DFT results

PBEsol on HSE06 geometries gives a Ge dangling bond (backed by three Ge) (charge 0; spin moment 1 μB; 0.4 Å into the Ge from the interface; nearest its centre are Ge at 0.0 Å, Ge at 2.5 Å and Ge at 2.5 Å) in a stack of HfO2 layer on the (001) surface of germanium (remark: atoms' shifts narrowly missed their lab check; one small model of the interface; includes a wider rearrangement of the stack) a defect-induced Ge 2p BE shift without final-state effects (mean of 2 atoms 4.1 Å from the defect center) of -0.03 eV and an initial-state Ge 2p BE with the defect minus that without it, for one atom 4.2 Å from the defect center of 0.02 eV.